First-principles data

Within GGA-PBEsol, the (111) trilithium arsenide surface [Pm$\bar{3}$m] (slab thickness = 11.4 Å) is found to have a mean nearest-neighbor separation of 2.711 Å, a film thickness t from the outermost nuclear positions of 9.022 Å and a min. internuclear distance of 2.678 Å. the (100) InNi$_{2}$Sb surface [Pmn2$_{1}$] (slab thickness = 3.8 Å) was studied in GGA-PBE, where its mean nearest-neighbor separation equals 2.441 Å, its film thickness t from the outermost nuclear positions equals 3.279 Å and its min. internuclear distance equals 2.361 Å. the (001) B27 titanium monosilicide surface (slab thickness = 10.0 Å) was studied in GGA-PBE, where its mean nearest-neighbor separation equals 2.468 Å, its film thickness t from the outermost nuclear positions equals 9.195 Å and its min. internuclear distance equals 2.381 Å. Within GGA-PBE, a two-dimensional structure of Ge$_{2}$Sb$_{6}$SnTe$_{12}$ is found to have a mean nearest-neighbor separation of 3.027 Å, a thickness between the outermost atoms of 11.01 Å, an a-axis length of 7.496 Å, an avg. distance from Ge to its 6 NNs of 3.034 Å and an avg. distance from Sn to its 6 NNs of 3.133 Å. Within GGA-PBE, the (110) B2 BeCo surface (slab thickness = 5.5 Å) is found to have a mean nearest-neighbor separation of 2.231 Å, a film thickness t from the outermost nuclear positions of 3.635 Å and a min. internuclear distance of 2.228 Å. the (10$\bar{1}$1) OsPt$_{4}$ surface [R$\bar{3}$m] (slab thickness = 9.5 Å) was studied in GGA-PBEsol, where its mean nearest-neighbor separation equals 2.630 Å, its film thickness t from the outermost nuclear positions equals 9.261 Å and its min. internuclear distance equals 2.583 Å. The (010) surface of TlSbSn2O6 [Amm2] (8.6 Å film) was studied in GGA-PBEsol, where its mean nearest-neighbor separation equals 2.051 Å, its film thickness t from the outermost nuclear positions equals 9.698 Å and its min. internuclear distance equals 1.983 Å. A two-dimensional structure of SSeZr [P3m1] (number of layers: 1) was studied in PBE+D3(BJ), where its mean nearest-neighbor separation equals 2.600 Å, its thickness between the outermost atoms equals 3.048 Å and its a-axis length equals 3.696 Å. Within GGA-PBE, the (100) CuLaOSb surface [P4/nmm] (slab thickness = 8.2 Å) is found to have a mean nearest-neighbor separation of 2.407 Å, a film thickness t from the outermost nuclear positions of 6.058 Å and a min. internuclear distance of 2.274 Å. the (001) cubic scandium(III) nitride surface (slab thickness = 4.5 Å) was studied in GGA-PBEsol, where its mean nearest-neighbor separation equals 2.118 Å, its film thickness t from the outermost nuclear positions equals 2.119 Å and its min. internuclear distance equals 2.118 Å. Within GGA-PBE, the (0001) Mn$_{3}$Sn surface [P6$_{3}$/mmc] (slab thickness = 4.3 Å) is found to have a mean nearest-neighbor separation of 2.658 Å, a film thickness t from the outermost nuclear positions of 2.954 Å and a min. internuclear distance of 2.624 Å. Within GGA-PBEsol, the (001) surface of PtPdGeSi [P21/m] (18.2 Å film) is found to have a mean nearest-neighbor separation of 2.435 Å, a film thickness t from the outermost nuclear positions of 17.32 Å and a min. internuclear distance of 2.380 Å. Within GGA-PBE, the (100) Al$_{2}$AsGa$_{3}$P$_{4}$ surface [Imm2] (slab thickness = 5.9 Å) is found to have a mean nearest-neighbor separation of 2.370 Å, a film thickness t from the outermost nuclear positions of 4.558 Å and a min. internuclear distance of 2.337 Å. A two-dimensional structure of CaINiP [R3m] (N = 2 layers) was studied in PBE+D3(BJ), where its mean nearest-neighbor separation equals 2.623 Å, its thickness between the outermost atoms equals 11.56 Å and its average layer-to-layer distance equals 7.375 Å. Within GGA-PBEsol, the (10$\bar{1}$0) B$_{3}$Ru$_{2}$ surface [P6$_{3}$/mmc] (slab thickness = 5.0 Å) is found to have a mean nearest-neighbor separation of 1.970 Å, a film thickness t from the outermost nuclear positions of 3.125 Å and a min. internuclear distance of 1.749 Å. The (100) surface of GdScO3 [Pnma] (8.7 Å film) was studied in GGA-PBE, where its mean nearest-neighbor separation equals 2.092 Å, its film thickness t from the outermost nuclear positions equals 7.433 Å and its min. internuclear distance equals 1.989 Å. the (110) rock-salt magnesium monosulfide surface [Fm$\bar{3}$m] (slab thickness = 20.1 Å) was studied in GGA-PBEsol, where its mean nearest-neighbor separation equals 2.537 Å, its film thickness t from the outermost nuclear positions equals 18.44 Å and its min. internuclear distance equals 2.442 Å. Within LDA, a (100) slab of gallium sesquioxide (~12 Å thick, outermost Ga replaced by In) is found to have a mean nearest-neighbor separation of 1.863 Å, a thickness between the outermost atoms of 10.38 Å and a nearest-neighbour distance from a substitution site to the rest of the slab of 2.070 Å. Within r²SCAN, the (100) MoN$_{2}$Ti$_{3}$ surface [Imm2] (slab thickness = 4.1 Å) is found to have a mean nearest-neighbor separation of 2.038 Å, a film thickness t from the outermost nuclear positions of 2.718 Å and a min. internuclear distance of 2.008 Å. A two-dimensional structure of Bi$_{2}$GeTe$_{4}$ [R$\bar{3}$m] (N = 2 layers) was studied in rev-vdW-DF2, where its mean nearest-neighbor separation equals 3.044 Å, its thickness between the outermost atoms equals 24.94 Å and its average layer-to-layer distance equals 13.89 Å. the (11$\bar{2}$0) AgCrTe$_{2}$ surface [P$\bar{3}$m1] (slab thickness = 8.3 Å) was studied in GGA-PBEsol, where its mean nearest-neighbor separation equals 2.667 Å, its film thickness t from the outermost nuclear positions equals 6.626 Å and its min. internuclear distance equals 2.591 Å. the (010) O$_{4}$SnTi surface [Cmmm] (slab thickness = 10.1 Å) was studied in GGA-PBE, where its mean nearest-neighbor separation equals 1.982 Å, its film thickness t from the outermost nuclear positions equals 9.077 Å and its min. internuclear distance equals 1.861 Å. Within GGA-PBE, the (11$\bar{2}$0) anti-CdI2-type dititanium monoxide surface [P$\bar{3}$m1] (slab thickness = 4.5 Å) is found to have a mean nearest-neighbor separation of 1.989 Å, a film thickness t from the outermost nuclear positions of 2.819 Å and a min. internuclear distance of 1.935 Å. The (001) surface of monoclinic HfO2 [P21/c] (5.2 Å film) was studied in GGA-PBE, where its mean nearest-neighbor separation equals 1.992 Å, its film thickness t from the outermost nuclear positions equals 4.493 Å and its min. internuclear distance equals 1.981 Å.